DFT results

| formula | case | functional | remark | maximum guest harmonic frequency in the frozen-host approximation [cm-1] | 2nd highest harmonic eigenfrequency of the guest with the glass immobilised [cm-1] | 3rd highest guest harmonic frequency in the frozen-host approximation [cm-1] |
|---|---|---|---|---|---|---|
| amorphous SiC:H with a hydrogen content of 42 at.% (simulation cell Si40C44H60) | one Ne atom, guest stationary in the most stable position of one cell, its centre 2.37 Å from the nearest atom of the empty glass, nearest guest–host pair Ne–H at 2.42 Å | r2SCAN+rVV10 | the glass is a bond-switching model | 130 | 80 | 60 |